First-principles data

When a Cl dopant on a Se site (site 3 of 4) in PtSSe (space group P3m1, no. 156) (1 in 12) is calculated with rev-vdW-DF2, the a-axis lattice constant is 3.677 angstrom, the lattice constant c is 19.86 angstrom, the average nearest-neighbor distance at the 3-coordinate dopant site is 2.570 angstrom and the ΔV_atom/V_atom is 0.120 %.